W3MoS7Te, sheet, +2.4% biaxial strain in its plane
functional: DFT-PBE
remark: doubtful
ionization potential: 5.13 eV

HfMgZn4 (No. 51)
functional: DFT-PBE
maximum first-shell bond length around hafnium: 3.193 Å